Compound, Space group, System, Method, Result
tetragonal Sc5RhAu4 intermetallic, "P4/mmm, no. 123", -, SCAN+rVV10, density of states within about 0.2 eV of the Fermi level 0.545 states/eV per atom
tetragonal Ti5W4 intermetallic, "I4/mmm, no. 139", -, PET-OMAD-S (machine-learned potential), shear modulus (Hill average) 35.90 GPa; Young's modulus (Hill average) 99.94 GPa; elastic constant C11 209.2 GPa; elastic constant C12 122.5 GPa; elastic constant C13 125.1 GPa; elastic constant C33 224.9 GPa
triclinic AlIn5As2P4, "P1, no. 1", +0.5% biaxial strain in the (010) plane, DFT-r2SCAN, electron effective mass 0.08 m_e
monoclinic GaBAs2, "Cm, no. 8", -, HSE06@PBE, calculated smallest direct gap 1.008 eV